DFT results

compound & space group & case & functional & remark & result \\
\hline
4H-carborundum & P6$_{3}$mc & N dopant on a C site complexed with an As dopant on a Si site, 4H polytype, charge 0, Cs symmetry, atom: the defect's N, with 3 Si as neighbours & HSE06 at r2SCAN's lattice & - & Einstein frequency along the stiffest axis (all other atoms fixed) 802 cm⁻¹ \\
elemental silicon & - & S substitutional complexed with a B substitutional, charge 0, C3v symmetry, atom: the defect's B, with 3 Si as neighbours & r2SCAN meta-GGA & - & Einstein frequency along the stiffest axis (all other atoms fixed) 644 cm⁻¹; Einstein-oscillator wavenumber ν̃_E for one atom vibrating along its second-stiffest axis in an otherwise rigid lattice 634 cm⁻¹; Einstein wavenumber along the softest principal axis (all other atoms fixed) 314 cm⁻¹ \\
beta-trisilicon tetranitride & - & O interstitial complexed with a Si vacancy defect, charge -3, Cs symmetry, atom: the defect's O, with 1 N as neighbours & HSE06 at r2SCAN's lattice & the defect has a further local mode, which wasn't calculated & Einstein frequency along the stiffest axis (all other atoms fixed) 878 cm⁻¹ \\
α-quartz silicon dioxide & P3$_{2}$21 & Ge dopant on a Si site complexed with an Al dopant on a Si site, charge -1, C1 symmetry, atom: the defect's Al, with 4 O as neighbours & r2SCAN meta-GGA & - & Einstein frequency along the stiffest axis (all other atoms fixed) 589 cm⁻¹; Einstein-oscillator wavenumber ν̃_E for one atom vibrating along its second-stiffest axis in an otherwise rigid lattice 555 cm⁻¹; Einstein wavenumber along the softest principal axis (all other atoms fixed) 535 cm⁻¹ \\